Task: estimate the DFT-r2SCAN result for InSc2AlO6 [Cm] (remark: doubtful: the cell and its end members may not have kept one structure).
Answer: mixing energy relative to InSc3O6 and InAl3O6 in the Cm structure 40.13 meV atom⁻¹

Q: What does DFT-r2SCAN give for Al2B2PSbAs2 [P1, triclinic] (remark: doubtful: the gap is so narrow that the bands may be inverted)?
A: The harmonic average of the effective mass of holes over crystal directions is 0.246 m0.

Task: estimate the MACE-MPA-0 (machine-learned potential) result for Ni4Al(001) surface [Imma, orthorhombic] (17.8 Å thick layer).
Answer: surface energy 2.52 J m-2

Task: estimate the HSEsol result for Co4LiZnGe2 [P4/mmm, tetragonal].
Answer: theoretical Eg 0.00 eV